DFT results

When SnGeSi$_{4}$ [No. 156] is calculated with r²SCAN, the calculated lowest direct band-gap energy E$_{dir}$ is 0.533 eV.
We ran TASK on MgLi4P2 [P42/mnm] and found that its hole effective mass (harmonic mean over directions) is 0.768 mₑ.
When BaMg$_{2}$Ag$_{3}$ [No. 191] is calculated with PET-OMat-S (machine-learned potential), the volume per atom is 25 Å³ per atom.
We ran PET-MAD-S 1.6 (machine-learned potential) on LaZr$_{2}$Ir$_{2}$ [No. 139] (at p = 1 GPa) (remark: without LO-TO splitting) and found that its highest optical phonon frequency at Γ is 224 cm^-1.
When PbGe$_{8}$Si$_{3}$ [No. 156] (at p = 2 GPa) is calculated with LDA, the calculated bandgap energy is 0.0 eV.
When MgTiAuZn [No. 216] (constrained to the MgZrAuZn lattice) is calculated with LDA (remark: without LO-TO splitting), the highest optical phonon frequency at Γ is 248 cm^-1.
When BaAgIn$_{6}$ [No. 123] is calculated with vdW-DF3-opt2, the volume per atom is 28 Å³ per atom.
When NbPt$_{2}$Se$_{3}$Te$_{3}$ [No. 156] is calculated with BEEF-vdW, the electronic DOS in a window of about ±0.2 eV centered on the Fermi energy is 0.376 states/eV per atom.
We ran HSE06 on Hf$_{2}$LiIn [No. 123] and found that its calculated bandgap energy is 0.0 eV.
We ran PET-OMAD-S (machine-learned potential) on CdBe2STe2 [C222] (remark: without LO-TO splitting) and found that its highest optical phonon frequency at Γ is 477 cm^-1.
We ran r²SCAN on Ti3C2N [P-3m1] (+1.6% uniaxial strain along [1-100]) (remark: without LO-TO splitting) and found that its highest optical phonon frequency at Γ is 696 cm^-1.
When Zr$_{4}$AsO$_{2}$S [No. 187] is calculated with MACE-MPA-0 (machine-learned potential), the ΔE$_{f}$ is -1.8 eV per atom.